DFT results

Calculations on MoReSe4 (P-6m2) with PBE (remark: doubtful: it includes the strain energy of another functional's geometry) yield a ΔH_f of -0.33 eV per atom.

Calculations on trigonal Ga2AlSbAs2 (#156) with WC yield a ΔH_f of -0.23 eV per atom.

With PBEsol, we obtain for rhombohedral InGa6N2Sb5 (#160) a ΔH_f of 0.17 eV per atom.

Calculations on Co2PdMn (P21/m) with optB88-vdW (remark: doubtful: it includes the strain energy of another functional's geometry) yield a ΔH_f of 0.13 eV per atom.

With PBE+U, we obtain for orthorhombic Li2WCr3O8 (#36) a ΔH_f of -2.35 eV per atom.

Calculations on trigonal TaWS2Se2 (#156) with PBE+D3(BJ) yield a ΔH_f of -0.85 eV per atom.

Calculations on HfWSi4 (Cmmm) with r²SCAN+rVV10 (remark: doubtful: it includes the strain energy of another functional's geometry) yield a ΔH_f of -0.28 eV per atom.

With PBE, we obtain for Ta2GaAl (Cmmm) a ΔH_f of -0.17 eV per atom.

Calculations on monoclinic MgCd4ZnTe6 (#8) with PET-MAD-S 1.6+D3(BJ) (machine-learned potential) yield a ΔH_f of -0.63 eV per atom.

Calculations on CoNi2Si6 (I4/mmm) with PBE yield a ΔH_f of -0.42 eV per atom.

Calculations on trigonal In2GaN2Sb (#156) with PET-OMAD-S (machine-learned potential) yield a ΔH_f of 0.01 eV per atom.

With PBEsol, we obtain for tetragonal Cs3PtF5 (#127) (remark: doubtful: it includes the strain energy of another functional's geometry) a ΔH_f of -2.21 eV per atom.

With PET-OMat-S (machine-learned potential), we obtain for tetragonal ordered Sn0.5Ge0.5N (#122) a ΔH_f of 0.28 eV per atom.

Calculations on trigonal Au3Cu3Sn5In (#156) with r2SCAN yield a ΔH_f of -0.08 eV per atom.

Calculations on tetragonal Na2CoMnO4 (#119) with PW91 (remark: doubtful) yield a ΔH_f of -1.43 eV per atom.

With PBEsol, we obtain for tetragonal Ni3Fe (#139) a ΔH_f of -0.06 eV per atom.

With PBE, we obtain for Pb3Zn3Sb2WO14 (P321) a ΔH_f of -1.41 eV per atom.

Calculations on tetragonal SnZnS2 (#99) with rev-vdW-DF2 yield a ΔH_f of -0.41 eV per atom.

With r²SCAN+D4, we obtain for Zn2GaIn3O8 (R-3m) a ΔH_f of -1.87 eV per atom.

Calculations on Sr2AlBiO6 (P4/mmm) with vdW-DF2 yield a ΔH_f of -2.44 eV per atom.

Calculations on tetragonal SrCaVO4 (#107) with revPBE (remark: doubtful: it includes the strain energy of another functional's geometry) yield a ΔH_f of -2.73 eV per atom.

Calculations on Sr2Pt5Zn5 (Amm2) with AM05 (remark: doubtful: it includes the strain energy of another functional's geometry) yield a ΔH_f of -0.57 eV per atom.

With PBE, we obtain for rhombohedral InCu3O2 (#166) a ΔH_f of -0.39 eV per atom.

With LDA, we obtain for trigonal Ga3As2Sb (#156) a ΔH_f of -0.23 eV per atom.

Calculations on hexagonal Lu2GaAlO6 (#187) with LDA yield a ΔH_f of -3.38 eV per atom.

With MACE-MPA-0 (machine-learned potential), we obtain for monoclinic Ba2PbSnO6 (#12) a ΔH_f of -2.08 eV per atom.

Calculations on cubic VFe2Be (#225) with PBEsol yield a ΔH_f of -0.29 eV per atom.

With r2SCAN, we obtain for orthorhombic SrCa2MgGe2 (#31) (remark: doubtful: it includes the strain energy of another functional's geometry) a ΔH_f of -0.57 eV per atom.

Calculations on RuCoNi2Si8 (P2/m) with PBEsol (remark: doubtful: it includes the strain energy of another functional's geometry) yield a ΔH_f of -0.46 eV per atom.

With MACE-MPA-0 (machine-learned potential), we obtain for cubic BaSrTiSnO6 (#216) a ΔH_f of -2.79 eV per atom.

With revPBE, we obtain for monoclinic palladium(II) selenate (#15) a ΔH_f of -0.23 eV per atom.

With MACE-MPA-0 (machine-learned potential), we obtain for orthorhombic Pd3Zn3As2 (#25) a ΔH_f of -0.24 eV per atom.